DFT results

1. gaseous Y(NMe2)3, name: tris(dimethylamido)yttrium: ωB97X-D3(BJ) Hirshfeld charge on Y 0.81 e, net charge on each dimethylamido ligand from Hirshfeld population analysis -0.27 e
2. gaseous YCl3(thf)⁻, doublet, anion of: trichloro(tetrahydrofuran)yttrium: ωB97X-D3(BJ) Hirshfeld charge on Y 0.16 e, lowest Hirshfeld partial charge on any Cl atom -0.41 e, maximum Cl partial atomic charge (Hirshfeld) -0.38 e, Hirshfeld charge on the tetrahydrofuran ligand 0.02 e, spin population (Hirshfeld) of the yttrium atom 0.84, min. Hirshfeld spin on one Cl atom 0.01